First-principles data

Crystal	Case	Theory	Shortest nonbonded distance from adsorbate F to surface S [Å]	Largest change in S-F bond length on adsorption [Å]
SF6 adsorbed on monolayer MoS2 (freestanding)	molecular adsorption, coverage 0.72 nm⁻²	r²SCAN+rVV10	3.36	-0.001